r2SCAN gives an O atom (bonded to 2 In and 1 Zn; 3.94 Å from the defect) at an O vacancy (charge 0; the missing O was bonded to 3 In and 1 Zn; nearest metals In at 1.5 Å, In at 2.0 Å, Zn at 2.8 Å, In at 2.8 Å and In at 3.3 Å) in InGaZnO4 in a low-density amorphous state at 5.24 g/cm³ (remark: such values missed their lab check; a learned potential made the glass) a quadrupole coupling C_Q of ¹⁷O of 4.23 MHz and a field-gradient asymmetry η of 0.42.

HSE06 on r2SCAN geometries predicts that an O atom (bonded to 1 Ga and 2 Zn; 2.37 Å from the defect) at interstitial H (charge +1; as a hydroxyl; nearest metals Zn at 2.5 Å, Zn at 2.7 Å, Zn at 2.8 Å, In at 2.9 Å and Ga at 3.6 Å) in amorphous InGaZnO_x (In/Ga/Zn molar ratio 4/2/3) (remark: such values missed their lab check; a learned potential made the glass) has a quadrupole coupling C_Q of ¹⁷O of 4.87 MHz.

r2SCAN gives an O atom (bonded to 3 In; 2.94 Å from the defect) at an O vacancy holding one H (charge -1; as H on metal; the missing O was bonded to 2 In, 1 Ga and 1 Zn; nearest metals In at 1.8 Å, In at 1.9 Å, In at 2.7 Å, In at 3.3 Å and Ga at 3.6 Å) in amorphous In-Ga-Zn oxide (In:Ga:Zn = 5:1:3) (remark: such values missed their lab check; a learned potential made the glass; it may ionize in a larger cell; metals trap two of the electrons, and in HSE06 such forms are almost never as stable as charge +1) a quadrupole coupling C_Q of ¹⁷O of 5.50 MHz and a field-gradient asymmetry η of 0.82.

LAK on r2SCAN geometries gives an O atom (bonded to 3 In; 3.70 Å from the defect) at interstitial H (charge +1; as a hydroxyl; nearest metals In at 2.3 Å, In at 2.6 Å, In at 2.7 Å, In at 2.7 Å and Ga at 3.0 Å) in amorphous In-Ga-Zn oxide (In:Ga:Zn = 2:2:1) (remark: such values missed their lab check; a learned potential made the glass; includes a lasting rearrangement of the glass) a quadrupole coupling C_Q of ¹⁷O of 4.35 MHz.

r2SCAN gives an O atom (bonded to 2 Ga and 1 Zn; 2.73 Å from the defect) at an O vacancy holding one H (charge +1; as H on metal; the missing O was bonded to 2 Ga and 2 Zn; nearest metals Ga at 1.8 Å, Ga at 2.3 Å, Zn at 2.3 Å, Zn at 2.5 Å and Zn at 3.2 Å) in amorphous InGaZnO_x (In/Ga/Zn molar ratio 1/3/6) (remark: such values missed their lab check; a learned potential made the glass) a quadrupole coupling C_Q of ¹⁷O of 4.74 MHz and a field-gradient asymmetry η of 0.34.

r2SCAN with semicore states predicts that an O atom (bonded to 1 In and 2 Ga at 1.84 to 2.11 Å) in a-InGaO (In:Ga = 1:1) (pristine, quenched model 1) (remark: such values missed their lab check; a learned potential made the glass) has a quadrupole coupling C_Q of ¹⁷O of 5.22 MHz.

HSE06 on r2SCAN geometries predicts that an O atom (bonded to 3 In; 3.07 Å from the defect) at an O vacancy holding one H (charge -1; as H on metal; the missing O was bonded to 2 In and 1 Ga; nearest metals In at 2.0 Å, In at 2.0 Å, In at 3.4 Å, In at 3.4 Å and In at 3.5 Å) in a-InGaO (In:Ga = 3:1) (remark: such values missed their lab check; a learned potential made the glass; metals trap two of the electrons, and in HSE06 such forms are almost never as stable as charge +1) has a quadrupole coupling C_Q of ¹⁷O of 5.66 MHz.

r2SCAN gives an O atom (bonded to 2 In, 1 Ga and 1 Zn at 1.90 to 2.36 Å) in amorphous InGaZnO_x (In/Ga/Zn molar ratio 1/1/4) (pristine, quenched model 4) (remark: such values missed their lab check; a learned potential made the glass) a quadrupole coupling C_Q of ¹⁷O of -2.92 MHz and a field-gradient asymmetry η of 0.34.

r2SCAN with semicore states gives an O atom (bonded to 1 In and 3 Zn at 1.99 to 2.22 Å) in amorphous InGaZnO_x (In/Ga/Zn molar ratio 2/1/1) (pristine, quenched model 6) (remark: such values missed their lab check; a learned potential made the glass) a quadrupole coupling C_Q of ¹⁷O of -1.77 MHz.

HSE06 on r2SCAN geometries gives an O atom (bonded to 4 In; 3.02 Å from the defect) at an O vacancy holding two H (charge 0; as two H on metals; the missing O was bonded to 4 In; nearest metals In at 2.1 Å, In at 2.4 Å, In at 2.7 Å, In at 2.8 Å and In at 3.5 Å) in glassy In2O3 (remark: such values missed their lab check; a learned potential made the glass; includes a lasting rearrangement of the glass) a quadrupole coupling C_Q of ¹⁷O of 1.84 MHz.

r2SCAN gives an O atom (bonded to 2 In and 1 Ga at 1.91 to 2.11 Å) in amorphous InGaZnO_x (In/Ga/Zn molar ratio 3/2/1) (pristine, quenched model 1) (remark: such values missed their lab check; a learned potential made the glass) a quadrupole coupling C_Q of ¹⁷O of 6.03 MHz and a field-gradient asymmetry η of 0.41.

r2SCAN with semicore states gives an O atom (bonded to 3 Ga at 1.84 to 1.91 Å) in glassy Ga2O3 (pristine, quenched model 4) (remark: such values missed their lab check; a learned potential made the glass) a quadrupole coupling C_Q of ¹⁷O of 7.21 MHz.

r2SCAN with semicore states gives an O atom (bonded to 2 Ga and 1 Zn at 1.81 to 2.00 Å) in amorphous Ga-Zn oxide (Ga:Zn = 2:1) (defect-free, quenched sample 2) (remark: such values missed their lab check; a learned potential made the glass; the sign means little, as η is near 1) a quadrupole coupling C_Q of ¹⁷O of -3.37 MHz.

HSE06 on r2SCAN geometries gives an O atom (bonded to 3 In at 2.10 to 2.14 Å) (the higher in coupling of 2 such) in amorphous InGaZnO_x (In/Ga/Zn molar ratio 3/1/1) (pristine, quenched model 3) (remark: such values missed their lab check; a learned potential made the glass) a quadrupole coupling C_Q of ¹⁷O of 5.30 MHz.

LAK on r2SCAN geometries gives an O atom (bonded to 1 Ga and 2 Zn; to 1 In, 1 Ga and 2 Zn without the defect; 3.54 Å from the defect) at an O vacancy (charge +2; the missing O was bonded to 3 In and 1 Zn; nearest metals In at 2.1 Å, In at 2.2 Å, Zn at 2.4 Å, In at 2.8 Å and Zn at 3.5 Å) in amorphous InGaZnO_x (In/Ga/Zn molar ratio 1/1/2) (remark: such values missed their lab check; a learned potential made the glass; includes a lasting rearrangement of the glass) a quadrupole coupling C_Q of ¹⁷O of 4.25 MHz.

HSE06 on r2SCAN geometries gives an O atom (bonded to 2 Ga and 1 Zn; 3.49 Å from the defect) at an O vacancy (charge +2; the missing O was bonded to 4 Zn; nearest metals Zn at 2.2 Å, Zn at 2.6 Å, Zn at 3.0 Å, Ga at 3.1 Å and Zn at 3.2 Å) in amorphous Ga-Zn oxide (Ga:Zn = 1:2) (remark: such values missed their lab check; a learned potential made the glass; the sign means little, as η is near 1) a quadrupole coupling C_Q of ¹⁷O of -4.06 MHz.